Computed values

At the BEEF-vdW level, tetragonal BaNaO6Ti2 (#123) shows a formation energy of -2.7 eV/atom.
At the PBEsol level, monoclinic Fe2Nb9Ru (#12) shows a density of 9.166 g/cm³, a mean distance to the nearest neighbour of 2.722 Å, a lattice constant a of 8.969 Å, a lattice constant b of 6.317 Å, a lattice constant c of 7.065 Å and a β of the conventional cell of 108.3 °.
At the r²SCAN level, orthorhombic BaSnO3 (barium tin oxide) (#62) shows a formation energy of -2.3 eV/atom.
According to r2SCAN+rVV10, cubic MoTiV2 (#225) has a density of states within about 0.2 eV of the Fermi level of 1.704 states/eV per atom and a mean Fermi velocity of 3.655 10⁵ m/s.
According to HSE06, CaNbB4 (P6/mmm) has a volume of 10 Å³/atom.
According to HSE06, LaCuGa2Al (I-4m2) has a calculated band gap of 0.0 eV.
At the PBEsol level, monoclinic BaSSe3Sr5Te2 (#8) shows a formation energy of -2.0 eV/atom.
According to PET-OMAD-S (machine-learned potential), pyrite-type silicon diarsenide has a bulk modulus of 86 GPa.
At the PBEsol level, orthorhombic BeKN (#64) shows a volume of 14 Å³/atom.
At the HSE06 level, rhombohedral CdO (cadmium(II) oxide) (#160) shows a calculated band gap of 1.1 eV. In the lab, CdO (phase not stated) shows a band gap of 0.84 eV (100 K, indirect, thermoreflectance).
At the r2SCAN+rVV10 level, monoclinic AtBiS (#11) (uniaxial strain ∥ [100]: +4.5%) shows a calculated band gap of 1.7 eV.
According to r²SCAN, Cu2NiZrO4 (P2/m) (remark: without LO-TO splitting) has a highest zone-center phonon of 709 cm-1.